Computed values

formula; system; method; remark; offset of the highest occupied level from that of the polar Pca2_1 film, aligned at the anions [eV]; ΔE_CBM vs polar Pca21 film (anion alignment) [eV]
Ti-substituted Pca2₁ HfO2, 6.25% of cation sites; film constrained in plane to the (111) net of the polar phase, biaxially strained by -3%, own lowest-energy orientation, alloy modeled by one Hf30Ti2O64 SQS; HSE06 on r2SCAN+rVV10 geometries; not checked against measurements; -0.01; 0.00
Ce-substituted Pca2₁ HfO2, 6.25% of cation sites; film constrained in plane to the (111) net of the polar phase, biaxially strained by +2%, own lowest-energy orientation, alloy modeled by one Hf30Ce2O64 SQS; HSE06 on r2SCAN+rVV10 geometries; not checked against measurements; 0.00; 0.00
Mg-doped monoclinic HfO2 (P21/c) with Mg on 3.12% of cation sites and charge-compensating vacancies on 1.56% of O sites; film constrained in plane to the (111) net of the polar phase, biaxially strained by -3%, own lowest-energy orientation, alloy modeled by one Hf31MgO63 SQS; HSE06 on r2SCAN+rVV10 geometries; "not checked against measurements; the monoclinic phase is strongly distorted"; 0.00; 0.29
tetragonal (P42/nmc) ZrO2; clamped to the polar phase's (001) plane at -1% biaxial strain, in its own lowest orientation; HSE06 on r2SCAN+rVV10 geometries; not checked against measurements; -0.18; 0.04
Ce-substituted Pca2₁ Hf0.5Zr0.5O2, 6.25% of cation sites; film constrained in plane to the (001) net of the polar phase, biaxially strained by +1%, own lowest-energy orientation, alloy modeled by one Hf15Zr15Ce2O64 SQS; HSE06 on r2SCAN+rVV10 geometries; not checked against measurements; -0.01; 0.04
polar o-ZrO2 with 6.25% of the cations replaced by Y and 1.56% of the O sites left vacant as compensation; film constrained in plane to the (001) net of the polar phase, biaxially strained by +1%, own lowest-energy orientation, alloy modeled by one Zr30Y2O63 SQS; HSE06 on r2SCAN+rVV10 geometries; not checked against measurements; -0.01; 0.02
monoclinic (P21/c) ZrO2 with Sr on 3.12% of the cation sites and compensating vacancies on 1.56% of the O sites; clamped to the polar phase's (001) plane at +1% biaxial strain, in its own lowest orientation, one quasi-random Zr31SrO63 cell; HSE06 on r2SCAN+rVV10 geometries; not checked against measurements; -0.05; 0.15
P42/nmc-phase Hf0.5Zr0.5O2 whose cation sites are 3.12% Ca and whose O sites are 1.56% vacant, the vacancies compensating the dopant; film constrained in plane to the (111) net of the polar phase, biaxially strained by +2%, own lowest-energy orientation, alloy modeled by one Zr16Hf15CaO63 SQS; HSE06 on r2SCAN+rVV10 geometries; "not checked against measurements; the tetragonal cell is distorted, and is tetragonal only on average"; -0.06; 0.43
polar o-Hf0.5Zr0.5O2 with 6.25% of the cations replaced by Y and 1.56% of the O sites left vacant as compensation; film constrained in plane to the (001) net of the polar phase, biaxially strained by -2%, own lowest-energy orientation, alloy modeled by one Hf15Zr15Y2O63 SQS; HSE06 on r2SCAN+rVV10 geometries; not checked against measurements; -0.07; -0.04
Hf0.5Zr0.5O2:Si (6.25 cat%) in the monoclinic P21/c phase; film constrained in plane to the (111) net of the polar phase, biaxially strained by -1%, own lowest-energy orientation, alloy modeled by one Hf15Zr15Si2O64 SQS; HSE06 on r2SCAN+rVV10 geometries; "not checked against measurements; the monoclinic phase is strongly distorted"; -0.06; -0.02
tetragonal P42/nmc HfO2; in-plane lattice fixed to the polar phase's (001) plane at -2% biaxial strain, most stable orientation of this phase; HSE06 on r2SCAN+rVV10 geometries; not checked against measurements; -0.12; -0.02
polar o-ZrO2 with 3.12% of the cations replaced by Ba and 1.56% of the O sites left vacant as compensation; film constrained in plane to the (001) net of the polar phase, biaxially strained by -2%, own lowest-energy orientation, alloy modeled by one Zr31BaO63 SQS; HSE06 on r2SCAN+rVV10 geometries; not checked against measurements; -0.07; -0.10
polar o-ZrO2 with 3.12% of the cations replaced by Ca and 1.56% of the O sites left vacant as compensation; film constrained in plane to the (111) net of the polar phase, biaxially strained by +3%, own lowest-energy orientation, alloy modeled by one Zr31CaO63 SQS; HSE06 on r2SCAN+rVV10 geometries; not checked against measurements; 0.00; 0.00
Ge-substituted Pca2₁ ZrO2, 6.25% of cation sites; film constrained in plane to the (111) net of the polar phase, biaxially strained by -1%, own lowest-energy orientation, alloy modeled by one Zr30Ge2O64 SQS; HSE06 on r2SCAN+rVV10 geometries; not checked against measurements; 0.00; 0.00